Computed values

[DFT-HSE06] SrCaTi2O6 in I-42m, (100) surface, 10.8 Å film: calculated electronic band gap = 4.03 eV
[vdW-DF-cx] K2TcF6 in P-3 (remark: doubtful: the average over energy may be far from the value at the Fermi level itself, and can even change the other way): average DOS within approximately ±0.4 eV of the Fermi level = 0.920 states/eV per atom
[r²SCAN+D3(BJ)] HgMg2O3 in C2/m: mean bond length at the Hg site for 2-fold coordination = 2.316 Å, mean bond length at the Mg site for 2-fold coordination = 2.096 Å
[HSE12] CuLaS2 in P3m1, (11-20) face, 6.1 Å film: VBM depth below vacuum = 4.91 eV
[mBEEF] Ga2Pd4ZrSc in P-6m2, Au on the Pd site (next to 3 Ga, 4 Pd, 3 Sc and 1 Zr), 1 in 16 (remark: doubtful: it includes the strain energy of another functional's geometry): substitutional energy = 0.29 eV
[HISS] MnV10 in C2/m, (0 0 1) face, 9.7 Å film: calculated electronic band gap = 0.00 eV
[DFT-HSE06] InAg8 in I4/mmm, (1 0 0) face, 13.0 Å film (remark: doubtful: it includes the strain energy of another functional's geometry): surface energy γ = 0.89 J/m²
[DFT-PBEsol] Pd3Mo in R-3m, (11-20) face, 8.2 Å film: average DOS within approximately ±0.2 eV of the Fermi level = 1.019 states/eV per atom
[DFT-HSE06] BaH4O2Br2 in C2/c, (0 0 1) face, 15.2 Å film: electron affinity χ = 1.62 eV
[DFT-PBEsol] Ni2MoSi3 in R3m: average DOS within approximately ±0.4 eV of the Fermi level = 0.477 states/eV per atom
[MACE-MPA-0 (machine-learned potential)] Na3Ba3PBi2 in P-62m: enthalpy of formation = -0.74 eV/atom
[DFT-r2SCAN] Pb4CdS5 in I4, (110) surface, 12.9 Å film: electron affinity χ = 2.98 eV
[DFT-PBEsol] Al3NiRh2Zr2Hf in Amm2, (0 1 0) face, 6.1 Å film: work function φ = 3.73 eV
[MGGAC] juangodoyite CuNa2C2O6 (remark: doubtful: the moment doesn't fit the electron count, so bands are partly filled on this k-mesh): maximum local spin moment = 0.693 μB
[r²SCAN+SOC] CuWTa2 in P4/mmm, (1 1 0) face, 11.5 Å film (remark: doubtful): average DOS within approximately ±0.2 eV of the Fermi level = 0.777 states/eV per atom
[DFT-r2SCAN] ScRhIn5 in P4/mmm, Y substituting for Sc, 1 in 4: average DOS within approximately ±0.4 eV of the Fermi level = 0.321 states/eV per atom
[DFT-PBEsol] ordered Cs0.5Na0.5PbBr3 in R3, neutral Br vacancy (site 2 of 2), 30-atom cell: total magnetization of the cell = 1 μB, maximum local spin moment = 0.255 μB
[DFT-HSE06] Hf2Cu2GeSiBiSb in I2_12_12_1 (remark: doubtful: it includes the strain energy of another functional's geometry): enthalpy of formation = -0.29 eV/atom
[r²SCAN+D3(BJ)] Ga5InSe2S4 in Cm, 2D form, 2 layers (remark: doubtful): VBM depth below vacuum = 6.21 eV
[DFT-r2SCAN] Zn4YMg8 in I4/mmm, Cd on the Mg site (14-fold site), 1 in 32: unit cell dimension a = 9.732 Å, cell parameter along the c axis = 5.407 Å, ⟨d_NN⟩ (dopant site, 14-fold coordination) = 3.148 Å, relative variation of the volume per atom = -0.219 %
[DFT-r2SCAN] φ-In2Ag in I4/mcm, Ta on the Ag site, 1 in 8: substitutional energy = 1.45 eV
[DFT-r2SCAN] RhTa4Zr4 in I4/mmm: calculated electronic band gap = 0.00 eV
[PET-OMat-S (machine-learned potential)] VMn5Ga4 in P4/mmm, (110) surface, 8.0 Å film: surface energy γ = 1.41 J/m²
[DFT-r2SCAN] chalcopyrite CGSe in I-42d, Sc on the Cu site, 1 in 8: unit cell dimension a = 5.674 Å, cell parameter along the c axis = 11.29 Å, ⟨d_NN⟩ (dopant site, 4-fold coordination) = 2.572 Å, relative variation of the volume per atom = 3.997 %